When B2Ba2HgS6 (C2/m, #12) is calculated with r²SCAN shifted to the HSE06 gap, the calculated optical absorption onset relative to E_g is 0.70 eV, the direct absorption onset at α = 10 μm⁻¹ is 2.85 eV, the direct contribution to the absorption coefficient at 589 nm is 3.0 per μm and the theoretical maximum power conversion efficiency of a 0.5 μm thick solar cell from direct absorption is 16.9 %.

We ran r²SCAN+rVV10 shifted to the HSE06 gap on BrCl2GeIIn2 (I4mm, #107) and found that its calculated optical absorption onset relative to E_g is 0.02 eV, its direct absorption onset at α = 10 μm⁻¹ is 2.88 eV, its direct contribution to the absorption coefficient at 589 nm is 8.1 per μm and its theoretical maximum power conversion efficiency of a 0.5 μm thick solar cell from direct absorption is 24.1 %.